[r2SCAN+rVV10] orthorhombic Y3GeTe2 [#71]: elastic shear modulus = 42.4 GPa, elastic modulus = 105 GPa, Poisson's coefficient ν = 0.24, crystallographic density D_x = 5.90 g/cm^3, bulk modulus −V(∂P/∂V) = 67.3 GPa, universal anisotropy index A^U = 0.93
[r2SCAN] orthorhombic CaAg2ZnIn [#44]: computed VBM–CBM gap = 0.0 eV
[r2SCAN] monoclinic ordered FeSe0.5S1.5 [#6]: pressure coefficient of the band gap dE_g/dP = 8.4 meV/GPa, computed volume deformation potential of the band gap a_V = -1.22 eV, computed direct band gap deformation potential ∂E_g,dir/∂ln V = -1.41 eV, bulk modulus −V(∂P/∂V) = 146 GPa
[r2SCAN] cubic Tb2Ru2O7 (terbium ruthenate) [#227]: formation energy = -2.5 eV/atom
[r2SCAN] rhombohedral ZrTi6Ge4 [#166]: mean atomic volume = 17 Å³/atom
[r2SCAN] cubic Rh2NbIn [#225]: Drude plasma frequency = 3.51 eV, root-mean-square Fermi velocity = 2.90 ×10⁵ m/s, product of resistivity and mean free path = 12.2 ×10⁻¹⁶ Ω m², current spin polarization = 24 %
[r2SCAN] rhombohedral Sc8As3Se4S [#166]: occupation n_3d per Sc atom = 1.9, occupied Sc 3d band center relative to the Fermi level = -3.30 eV, occupation n_4s per As atom = 1.6, occupied As 4s band center relative to the Fermi level = -11.78 eV, occupation n_4p per As atom = 4.1, occupied As 4p band center relative to the Fermi level = -3.60 eV
[r2SCAN+U] monoclinic KFePdO4 [#10]: bulk modulus B_0 = 80 GPa